Calculated properties

Calculations on LaRuSbO6 [P312] with DFT-HSE06 yield a volume of 13.7 Å³/atom.

Calculations on a neutral vacancy on the Sc sublattice (site 2 of 3) in Sc$_5$Pd$_4$Au [No. 123] (40-atom simulation cell, with respect to the elemental phases) with r²SCAN+SOC (remark: doubtful: it includes the strain energy of another functional's geometry) yield a formation energy of 2.47 eV.

Calculations on Si substituting for Sn in SnGe$_{11}$ [No. 146] (1 out of 4) with BEEF-vdW (remark: doubtful: it includes the strain energy of another functional's geometry) yield a substitution energy of -0.06 eV.

With DFT-r2SCAN, we obtain for a neutral Ag vacancy (next to 5 Ag and 7 Cu) in Ag3Cu4 [P1] (35-atom cell) a mean outward shift of the defect site's first shell of neighbours of -0.057 Å and a largest shift of a host atom of 0.111 Å.

With DFT-r2SCAN, we obtain for a neutral Te-on-Sn antisite defect in SnGeSeTe [No. 160] (simulation box of 28 atoms) (remark: doubtful) a net spin moment of the cell of 2 μB and a largest spin moment on one atom of 0.603 μB.

Calculations on the (11$\bar{2}$0) ZnAlSbTe surface [No. 160] (d$_{slab}$ = 8.7 Å) with LAK yield an electron affinity of 3.57 eV.

Calculations on a neutral Sn-on-Zr antisite defect (next to 3 C) in Zr$_4$Sn$_2$CN [No. 164] (32-atom simulation cell, with respect to the elemental phases) with DFT-HSE06 (remark: doubtful: it includes the strain energy of another functional's geometry) yield a formation energy of 4.59 eV.

With DFT-HSE06, we obtain for CsGaH4 [Pnma] a calculated widest gap near the Fermi level of 6.162 eV and a calculated gap between filled and empty levels of 6.162 eV.

Calculations on the (100) BaMnN$_3$ surface [No. 63] (d$_{slab}$ = 6.2 Å) with DFT-r2SCAN (remark: doubtful: the cells may differ in a second way, such as a distortion that only some of them made, so their differences needn't come from the stated change) yield a surface energy of 1.02 J/m2.

With GW (G0W0@PBE), we obtain for Sr$_2$HfSe$_4$ [No. 11] a calculated band gap of 3.29 eV.

Calculations on Ga substituting for In in Mn$_3$Pd$_4$In [No. 139] (1 out of 4) with SOGGA yield a density of states within about 0.4 eV of the Fermi level of 0.405 states/eV per atom, a spin polarisation near the Fermi level of 0.52 %, a net spin moment of the cell of 0.111 μB and a largest spin moment on one atom of 3.798 μB.

Calculations on Ta$_2$W [No. 139] with DFT-HSE06 yield a density of states within about 0.2 eV of the Fermi level of 0.746 states/eV per atom and a mean Fermi velocity of 6.355 10⁵ m/s.

Calculations on Ta5WC6 [C2/m] with r²SCAN+SOC (remark: doubtful: it includes the strain energy of another functional's geometry) yield a formation energy of -0.57 eV/atom.

Calculations on Sn substituting for In (site 1 of 7) in In$_7$N$_2$PAs$_4$ [No. 44] (dopant: Sn, 7.14%) with DFT-HSE06 yield a calculated gap between filled and empty levels of 0.000 eV.

With DFT-PBEsol, we obtain for HfZr$_2$Zn$_3$ [No. 123] a volume of 17.7 Å³/atom.

With DFT-PBEsol, we obtain for a slab model of the (010) surface of MgCoGa$_2$ (~7 Å thick, indexed on the ordered crystal's axes, outermost Ga replaced by Sn) a mean distance to the nearest neighbour of 2.446 Å, a height between the outermost atoms of 7.418 Å and a distance from a replaced site to the nearest atom of the rest of the film of 2.482 Å.

Calculations on the (010) surface of InGa3N2Sb2 [Cm] (5.7 Å film) with DFT-r2SCAN yield a calculated band gap of 0.90 eV.

With DFT-PBEsol, we obtain for Ag$_2$CdSiS$_4$ [No. 121] a volume of 21.5 Å³/atom.

With r²SCAN+SOC, we obtain for the (110) Sc$_4$ZrRu$_5$ surface [No. 123] (d$_{slab}$ = 9.0 Å) a work function of 4.06 eV.

Calculations on the (001) surface of SbP5 [P21/m] (5.4 Å film) with DFT-HSE06 yield an ionization potential of 5.39 eV.

Calculations on a neutral In-on-Ca antisite defect (14-fold site) in Ca$_5$Cu$_2$In [No. 69] (32-atom simulation cell, with respect to the elemental phases) with PET-OMat-S (machine-learned potential) yield a formation energy of -0.42 eV.

With HLE17, we obtain for the (001) NaSO$_2$ surface [No. 13] (d$_{slab}$ = 5.8 Å) an ionization potential of 6.12 eV.

With HSE12s, we obtain for the (110) MgScAu$_2$ surface [No. 225] (d$_{slab}$ = 14.0 Å) (remark: doubtful: it includes the strain energy of another functional's geometry) a surface energy of 1.11 J/m2.

Calculations on the (100) LaAuZn$_2$Ge surface [No. 107] (d$_{slab}$ = 8.5 Å) with TM yield a density of states within about 0.2 eV of the Fermi level of 0.524 states/eV per atom.